Computed values

Crystal	Theory	Remark	Thermochemical threshold energy at 0 K [eV]
process TaO2Br(g) + e⁻ → TaO2(g) + Br⁺(g) + 2e⁻	B2GP-PLYP-D3(BJ)//ωB97X-D3(BJ)	not checked against measurements	15.64
gas-phase dissociative ionization e⁻ + TiCl3(StBu) → TiCl2(StBu)⁺ + Cl + 2 e⁻	r²SCAN-D4//ωB97X-D3(BJ)	not checked against measurements	11.43